Calculations on F on O's site in Sc2(SeO3)3 (space group P63/m) (site 12i at 0.17 0.75 0.58) with r2SCAN with HSE06 band edges yield a no-phonon line energy for electron trapping by the defect in charge state +1 of 3.01 eV, a reorganization energy for electron capture by the q = +1 defect of 1.90 eV, a mean phonon energy Eph for capture of an electron by the +1 charge state of 53 meV, a Huang–Rhys factor S (lower bound, electron capture, q = +1) of 35.7, a classical electron capture barrier for charge state +1 of 0.16 eV and a free-to-bound emission peak (radiative electron capture, initial q = +1) of 1.10 eV.